Cs2KNaH4 (P2/m)
functional: r²SCAN
electron effective mass at 3° from the normal to the bc plane: 0.44 mₑ
electron effective mass along the b axis: 0.45 mₑ
effective mass mn* for electrons 3° away from the c axis: 0.75 mₑ